[rev-vdW-DF2] α-cristobalite SiO2(101) surface with 4.9 single silanol groups per nm², band of the bend of OH bonded to Si (mixed with the Si-O stretch of OH bonded to Si; one mode per cell) at the reacting site before the step O-Hf(OMe)3* + H2S → O-Hf(OMe)2(SH)* + MeOH (earlier: Hf(OMe)4 monomer binds at O-H and loses OMe as MeOH), 1.6 nm² supercell (remark: such values missed their lab check in r2SCAN+rVV10): harmonic frequency = 882 cm⁻¹
[PBEsol] amorphous HfO2 with 6.7 OH/nm², band of the Hf-O stretch of OH bonded to Hf and Mo (mixed with the skeletal bend at Mo bonded to Cl and four O; Hf-O stretch of O bonded to Hf and Mo; one mode per cell) at the reacting site after the step O-H* + MoO2Cl2 → O-MoO2Cl* + HCl, 1.2 nm² supercell (remark: such values missed their lab check in r2SCAN+rVV10; one small patch, and a learned potential made the glass; the product may have lower forms; less sure, as it couples to atoms that were held): harmonic frequency = 367 cm⁻¹
[rev-vdW-DF2] adsorbate-free Mo(110), band of the antisymmetric C-H stretch of CH3 bonded to Si (2 modes per cell) at the reacting site after the step SiMe3(NMe2) → SiMe3* + NMe2*, 1.1 nm² supercell (remark: such values missed their lab check in r2SCAN+rVV10; the product may have lower forms): intensity-weighted harmonic frequency ΣI_iω_i/ΣI_i = 2998 cm⁻¹